| compound | symmetry | system | functional | highest power factor over relaxation time (300 K) [×10¹⁰ W/(m K² s)] | highest power factor over relaxation time (600 K) [×10¹⁰ W/(m K² s)] | highest power factor over relaxation time (900 K) [×10¹⁰ W/(m K² s)] |
|---|---|---|---|---|---|---|
| CdCl3Tl | Pnma | negative charge carriers (e⁻) | HSE06 + SOC | 8.3 | 16 | 24 |